First-principles data

| Crystal | Symmetry | Case | Theory | Remark | Formation energy [eV] |
|---|---|---|---|---|---|
| ordered Hg0.4Zn0.6Se | Cm | neutral Zn_{Hg} (site 2 of 2), 30-atom cell, from the pure elements | SG4 | doubtful: it includes the strain energy of another functional's geometry | -0.9 |
| LaPt2AlSi | P4/nmm | neutral V_{Pt} (4-fold site), 40-atom cell, from the pure elements | r2SCAN+SOC | - | 1.8 |
| MgV2O2F6 | C2 | neutral O interstitial, 33-atom cell, from the pure elements | HSE06 | doubtful: it includes the strain energy of another functional's geometry | 1.7 |
| ordered Mg0.5Cd0.5Se0.25Te0.75 | R3m | neutral Se_{i}, 32-atom cell, from the pure elements | N12 | doubtful: it includes the strain energy of another functional's geometry | 0.9 |
| Si4C | Imm2 | neutral V_{Si} (site 3 of 5), 30-atom cell, C-rich | r2SCAN+rVV10 | - | 1.6 |
| Ni5Ge2 | Cccm | neutral V_{Ge}, 28-atom cell, Ni-rich | mBEEF | doubtful: it includes the strain energy of another functional's geometry | 1.9 |
| AuAgIn | P3m1 | neutral V_{Au} (site 4 of 4), 48-atom cell, from the pure elements | HSE06 | doubtful: it includes the strain energy of another functional's geometry | 0.4 |
| Cu3AsTe4 | I-42m | neutral V_{As}, 32-atom cell, from the pure elements | HSE06 | doubtful: it includes the strain energy of another functional's geometry | 2.3 |
| HfTiGe | P31m | neutral V_{Ge} (next to 6 Hf and 3 Ti), 27-atom cell, from the pure elements | rev-vdW-DF2 | doubtful: it includes the strain energy of another functional's geometry | 4.1 |
| Ca8AuBi5 | I-4 | neutral V_{Bi} (site 1 of 2), 28-atom cell, from the pure elements | r²SCAN | - | 2.9 |
| In7PAsSb5 | P1 | neutral As_{Sb} (site 3 of 5), 28-atom cell, from the pure elements | PBEsol | - | -0.2 |
| LaSc2O4 | Fd-3m | neutral Sc-on-La antisite, 56-atom cell, from the pure elements | SevenNet-0 (machine-learned potential) | - | -0.3 |
| In5Ga3P6Sb2 | Fmm2 | neutral Cu interstitial, 32-atom cell, from the pure elements | PET-OMat-S+D3(BJ) (machine-learned potential) | - | 1.4 |
| KAg3CdC6N6 | P312 | neutral C vacancy, 34-atom cell, from the pure elements | PBEsol | doubtful: it relaxed to a cell whose proportions differ from the given one's by over 8% | 3.4 |
| K3Cu2O4 | Cmcm | neutral K vacancy (6-fold site), 36-atom cell, from the pure elements | r2SCAN+D3(BJ) | doubtful: it includes the strain energy of another functional's geometry | 2.4 |
| Mg2IrCuO6 | R3 | neutral V_{Cu}, 40-atom cell, from the pure elements | r²SCAN | doubtful | 3.1 |
| SrLaGa2 | P-1 | neutral Ga interstitial, 32-atom cell, from the pure elements | PET-MAD-S 1.6 (machine-learned potential) | - | 0.8 |
| Sc6AsP2Sb3 | C2/m | neutral O interstitial, 36-atom cell, from the pure elements | BEEF-vdW | doubtful: it includes the strain energy of another functional's geometry | -1.9 |
| LaIrSbO6 | P312 | neutral V_{O}, 27-atom cell, from the pure elements | SevenNet-l3i5 (machine-learned potential) | - | 3.3 |
| Ag4Al3 | R3 | neutral Al-on-Ag antisite (site 1 of 2), 28-atom cell, Ag-rich | r²SCAN | - | 0.3 |
| RhTe6Cl3 | R-3c | neutral Cl_{i}, 40-atom cell, from the pure elements | HSE06+D3(BJ) | doubtful: it includes the strain energy of another functional's geometry | 0.3 |
| CoAl6Ge2 | P31m | neutral Al-on-Ge antisite, 27-atom cell, from the pure elements | r²SCAN | doubtful | 0.2 |
| TiCo7 | Fm-3m | neutral V_{Co} (next to 12 Co), 32-atom cell, Ti-rich | r2SCAN+rVV10 | doubtful | 2.1 |
| Ta2Zn3Al3 | Pmmm | neutral Al_{Ta}, 32-atom cell, from the pure elements | HSE06 | doubtful: it includes the strain energy of another functional's geometry | 1.7 |
| Mg3Pd4Al | I4/mmm | neutral Al_{Pd}, 32-atom cell, from the pure elements | PBEsol | - | 1.4 |
| double perovskite Ca2MnWO6 | - | neutral V_{O} (next to 1 Ca, 1 Mn and 1 W), 40-atom cell, from the pure elements | PBEsol | not the ground state | 5.5 |
| Mn4SnO8 | C2/m | neutral V_{O} (site 3 of 3), 26-atom cell, from the pure elements | OFR2 | not the ground state; doubtful: it includes the strain energy of another functional's geometry | 3.6 |
| Cu7BiO12 | Im-3 | neutral C_{i}, 40-atom cell, from the pure elements | HSE06 | doubtful: it includes the strain energy of another functional's geometry | -3.1 |
| Ti5TaSb2 | P-4m2 | neutral Ti-on-Sb antisite, 32-atom cell, from the pure elements | PBEsol | - | 1.4 |
| Sc3Cu4Si2 | P-62m | neutral Cu_{Si}, 27-atom cell, from the pure elements | rev-vdW-DF2 | doubtful: it includes the strain energy of another functional's geometry | 1.7 |
| Ga2AlNP2 | Cm | neutral Ga vacancy (site 1 of 4), 36-atom cell, from the pure elements | r²SCAN | - | 0.9 |
| Bi2Sb4SeTe8 | P3m1 | neutral Sb_{Te} (site 3 of 8), 45-atom cell, from the pure elements | r2SCAN+D3(BJ) | - | 1.0 |